DFT results

When Ag3BiTe4 (Pmn21) is calculated with r2SCAN+rVV10, the ρλ product along the least favorable axis is 62.5 ×10⁻¹⁶ Ω m². We ran r2SCAN+rVV10 on RbPuGeS₃ (#11) and found that its ΔHf is -1.38 eV/atom. When intermetallic Cu₆InSn (#187) is calculated with r2SCAN, the bandgap calculated with spin–orbit coupling (SOC) is 0.00 eV. When the barium nickel palladium oxide Ba₂NiPdO₅ (#36) is calculated with r2SCAN+U, the spin polarization of the current is -11 %.